When monoclinic ordered Sc0.25In0.25Ga0.5N in Pm, No. 6 (+4.5% axial strain in the [100] direction) is calculated with GGA-PBE (remark: without LO-TO splitting), the highest optical phonon frequency at Γ is 621 1/cm.
When tetragonal ordered Hf0.5Zr0.5O2 in P-4m2, No. 115 is calculated with GGA-PBE (remark: without LO-TO splitting), the highest optical phonon frequency at Γ is 640 1/cm.
We ran MACE-MPA-0 (machine-learned potential) on rhombohedral platinum cobalt silicide PtCo3Si4 in R3, No. 146 (remark: without LO-TO splitting) and found that its highest optical phonon frequency at Γ is 377 1/cm.
We ran GGA-PBE on a sheet of ZnIn2S4 (+1.2% biaxial strain in its plane) (remark: without LO-TO splitting) and found that its highest optical phonon frequency at Γ is 356 1/cm.
When AlGe2TaO6 in P4/mmm is calculated with SevenNet-l3i5 (machine-learned potential) (remark: without LO-TO splitting), the highest optical phonon frequency at Γ is 754 1/cm.
We ran MACE-MPA-0 (machine-learned potential) on tetragonal scandium indium nitride Sc2InN3 in P4/mmm, No. 123 (+1.5% axial strain in the [001] direction) (remark: without LO-TO splitting) and found that its highest optical phonon frequency at Γ is 555 1/cm.
We ran MACE-MPA-0 (machine-learned potential) on monoclinic platinum diphosphide (PtP2) in C2/c, No. 15 (using the NiP2 cell parameters) (remark: without LO-TO splitting) and found that its highest optical phonon frequency at Γ is 584 1/cm.
We ran PET-OMat-S (machine-learned potential) on trigonal ordered Cd0.5Hg0.5S0.75Te0.25 in P3m1, No. 156 (remark: without LO-TO splitting) and found that its highest optical phonon frequency at Γ is 270 1/cm.